r²SCAN predicts that La3OsIn [Pm-3m] has a net magnetization of 0.00 μ_B/atom.
r²SCAN predicts that AgTe2 [P-421m] has a ΔEf of 0.02 eV/atom.
r²SCAN predicts that CsSrH3 [Pm-3m] has a ΔEf of -0.48 eV/atom.
GGA-PBE predicts that ZnSnSb2 [I-42d] has a ΔEf of -0.07 eV/atom.
HSE06+D3 gives BiCdO₂Cl [P2₁/m, monoclinic] a ΔEf of -1.27 eV/atom.
HSEsol predicts that SrZn₂P₂ [P3̄m1, trigonal] has a net magnetization of 0.00 μ_B/atom.
r²SCAN gives La₂Pt₄InPb [P3̄m1, trigonal] a volume of 22.4 Å³/atom.
Experimentally, EuTe (phase not stated) has a density of 6.48 g/cm³ (298 K, cubic crystals). r2SCAN+D3 predicts that EuTe [P63/mmc] has a ρ of 6.59 g/cm^3, an E_hull (compound itself excluded from the hull) of 71 meV atom⁻¹ and a Fermi-level density of states of 0.12 per eV per atom.